stepped Si(001)-(2×1) with rebonded SB steps, H-terminated except at the reaction site, reaction SiH3CH3(g) → SiH3* + CH3* (dissociative adsorption) at two neighbouring rebonded atoms at a step's foot (bare Si and bare Si), 4.73 nm² surface cell | r2SCAN+rVV10 | Si-Si bond length of the newly formed bond in the product: 2.34 angstrom | C-Si bond length of the newly formed bond in the product: 1.88 angstrom
clean Si(001)-(2×1) with one subsurface Ge atom just below the reaction site, reaction SiH2Cl2(g) → SiHCl2* + H* (dissociative adsorption) at the two atoms of one dimer (bare Si and bare Si), 2.36 nm² surface cell | r2SCAN+rVV10 | Si-Si bond length of the newly formed bond in the product: 2.32 angstrom | H-Si bond length of the newly formed bond in the product: 1.49 angstrom